Calculations on Al3Fe4Ge(001) (P4/mmm, tetragonal) (outermost layer half a layer of Ge, subsurface Fe) with r2SCAN yield a direction-averaged surface stress (tensile positive) of 1.9 N/m.

With r2SCAN, we obtain for barium tetrafluoroborate(001) (C2/m, monoclinic) (outermost layer 2 F, subsurface B, from the bulk band edges) a VBM depth below vacuum of 10.32 eV.

Calculations on Cr3Si-type Nb3Si(100) (outermost layer Nb, subsurface Nb2Si and, on the other side, outermost layer Nb2Si, subsurface Nb) with r2SCAN yield an average surface energy of the two slab faces of 2.28 J/m2 and a directionally averaged mean tensile surface stress f of 2.5 N/m.

With HSE06, we obtain for lithium incorporated on the mercury sublattice in BaHgSe2 (Pmc2_1, orthorhombic) (site 2b at 0.5 0.14 0.51) an E(+/-) - E_VBM of 0.49 eV and an E_CBM - E(+/-) of 1.07 eV.

Calculations on LiO8Ta3(010) (C2/c, monoclinic) (outermost layer 2 O, subsurface 2 O and 2 Ta) with r2SCAN yield a surface energy of 1.21 J/m2.

With r2SCAN, we obtain for CoPZr(001) (Pnma, orthorhombic) (outermost layer Co, subsurface P) a direction-averaged surface stress (tensile positive) of 1.4 N/m.

With HSE06, we obtain for carbon incorporated on the boron sublattice adjacent to aluminum incorporated on the boron sublattice in h-boron nitride (P6_3/mmc, hexagonal) (remark: some electrons of Al_B–C_B(-2) may be the host's own; the host may rearrange around Al_B–C_B(-2); some electrons of Al_B(-2) may be the host's own) a binding energy of the complex for n-type limit, E_F = E_c (positive if bound) of 0.12 eV.

With HSE06, we obtain for molybdenum incorporated on the vanadium sublattice in Ag2AsO6V (P-1, triclinic) an E(+/0) - E_VBM of 1.57 eV and a donor ionization energy (+/0) of 1.34 eV.

Calculations on a native oxygen interstitial in InO6Y3 (R-3, rhombohedral) (in the growth that favours it most) with r2SCAN with HSE06 band edges yield a defect formation energy of the +2 charge state for E_F at the valence band edge of 1.18 eV, a defect formation energy of the +1 charge state for E_F at the valence band edge of 1.24 eV, a defect formation energy of the 0 charge state for E_F at the valence band edge of 1.98 eV, a defect formation energy of the -1 charge state for E_F at the valence band edge of 4.63 eV and a defect formation energy of the -2 charge state for E_F at the valence band edge of 6.75 eV.

Calculations on fluorine incorporated on the oxygen sublattice in Bi2O21S6 (P-1, triclinic) (site 2i at 0.26 0.72 0.44) with HSE06 yield an E(+/-) - E_VBM of 3.05 eV and an E_CBM - E(+/-) of 2.95 eV.

Calculations on indium monosulfide (P6_3/mmc, hexagonal) with HSE06 yield a calculated 1L band gap of 2.76 eV.

With r2SCAN+rVV10, we obtain for PdSr2Zn(0001) (R3m, rhombohedral) (outermost layer Sr, subsurface PdZn) an average surface energy of the two slab faces of 0.36 J/m2, a cleavage energy of 44.6 meV Å⁻² and a directionally averaged mean tensile surface stress f of -0.3 N/m.

With r2SCAN, we obtain for FeSb3Zr5(0001) (P6_3/mcm, hexagonal) (outermost layer Zr2Fe, subsurface Zr3Sb3) an electron work function of 3.29 eV.

With r2SCAN+rVV10, we obtain for AgNb2S2Se4 (C2/m, monoclinic) a V/N of 21.7 Å^3/atom.

With r2SCAN, we obtain for a randomly mixed alloy of Cu2ZnSi0.5Ge0.5S4 (Pmn2_1, orthorhombic) a formation energy of -0.62 eV/atom.

With r2SCAN, we obtain for Ca2N3Nb(20-1) (C2/c, monoclinic) (outermost layer N, subsurface Ca2NbN) a shift of the outer N atoms toward the vacuum, relative to the slab midplane of -0.10 angstrom.

With r2SCAN with HSE06 band edges, we obtain for Al on Mg's site in Mg3BiN (Pm-3m) (in the growth that favours it most) a formation energy for E_F in the middle of the band gap of 1.81 eV.

Calculations on F12NiRh2 (P-1, triclinic) with r2SCAN+U+rVV10 yield an exfoliation energy of 18.2 meV Å⁻², an exfoliation energy E_exf of 28 meV per atom, a monolayer ionization energy of 8.94 eV and a χ (monolayer) of 8.55 eV.

Calculations on Cu4NiS7Si2(1-21) (P1, triclinic) (outermost layer 5 S (out of 7 S), subsurface Cu4NiSi2 and, on the other side, outermost layer 2 S (out of 7 S), subsurface Cu4NiSi2) with r2SCAN yield an average surface energy of the two slab faces of 0.69 J/m2 and a directionally averaged mean tensile surface stress f of 0.0 N/m.

With r2SCAN, we obtain for a random alloy of Bi2O2Te0.875Se0.125 (I4/mmm) an energy of mixing of 2.0 meV per atom, a regular solution parameter Ω of 0.093 eV per shared site, a density of 9.37 g/cc and a unit-cell volume increase over the Vegard value of 0.6 %.

With r2SCAN, we obtain for sulfur incorporated on the oxygen sublattice adjacent to niobium incorporated on the hafnium sublattice in monoclinic hafnia (remark: Nb_Hf–S_O(+7) may not be converged; a level of Nb_Hf–S_O may be missing) a metastable E(7+/6+) - E_VBM of 0.35 eV.

Calculations on Ba vacancy in Ruddlesden-Popper Ba2ZrO4 (I4/mmm) (in the growth that favours it most) with r2SCAN with HSE06 band edges (remark: further charges may be stable) yield a defect formation energy of the +2 charge state for E_F at the valence band edge of 3.68 eV, a defect formation energy of the 0 charge state for E_F at the valence band edge of 4.40 eV, a defect formation energy of the -1 charge state for E_F at the valence band edge of 4.56 eV and a defect formation energy of the -2 charge state for E_F at the valence band edge of 5.62 eV.

Calculations on Pd4Si(001) (Cmmm, orthorhombic) (outermost layer 2 Pd, subsurface Pd2Si and, on the other side, outermost layer Pd2Si, subsurface 2 Pd) with r2SCAN yield an average surface energy of the two slab faces of 1.57 J/m2 and a directionally averaged mean tensile surface stress f of 2.1 N/m.

Calculations on a randomly mixed alloy of Y2Mo1.25Ti0.75O7 (I4_1/a, tetragonal) with r2SCAN+U yield a V/N of 12.2 Å^3/atom.

With r2SCAN, we obtain for Be12Mo(110) (I4/mmm, tetragonal) (outermost layer half a layer of Be, subsurface 2 Be and 2 Be) a surface energy of 2.50 J/m2.

With DD-RSH-CAM, we obtain for Sr on Ag's site in Ag2CuAsO4 (P1) (site 1a at 0.17 0.75 0.53) an E(+/0) - E_VBM of 1.53 eV and a donor ionization energy (+/0) of 0.11 eV.

With r2SCAN+rVV10 with HSE06 band edges, we obtain for a bromine-site vacancy in vacancy-ordered layered perovskite cesium bismuth bromide (site 6i at 0.16 0.84 0.66) a ZPL energy for hole capture by the 0 charge state of 1.87 eV, a reorganization energy for hole capture by the q = 0 defect of 0.88 eV, an average phonon energy ⟨ħω⟩ for hole trapping at a defect of charge 0 of 13 meV, a lower bound on the Huang–Rhys factor S for hole capture in charge state 0 of 67.5, a classical barrier ΔE_b for non-radiative hole capture in the 0 charge state of 0.28 eV and an E_em (radiative h⁺ capture, initial charge 0) of 0.99 eV.

Calculations on bromine incorporated on the tellurium sublattice in Cs2Te2 (Pbam, orthorhombic) (in the growth that favours it most) with r2SCAN+rVV10 with HSE06 band edges yield a formation energy for E_F in the middle of the band gap of 0.85 eV.

Calculations on strontium magnesium fluoride(100) (Cmc2_1, orthorhombic) (outermost layer SrMgF4, subsurface SrMgF4, from the bulk band edges) with r2SCAN yield a VBM depth below vacuum of 7.88 eV.

With r2SCAN, we obtain for the (10-10) surface of Mn3Fe2Si3 (P63/mcm) (ending in Si over Fe) a shift of the outer Si atoms toward the vacuum, relative to the slab midplane of 0.12 angstrom.

Calculations on BaCo4InO7(010) (P1, triclinic) (outermost layer Co, subsurface O and Co2O3, from the bulk band edges) with r2SCAN+U yield a VBM depth below vacuum of 5.15 eV.

Calculations on the (110) surface of Zr2Ni2In (P4/mbm) (ending in half a plane of In over Zr) with r2SCAN yield a shift of the outer In atoms toward the vacuum, relative to the slab midplane of -0.05 angstrom.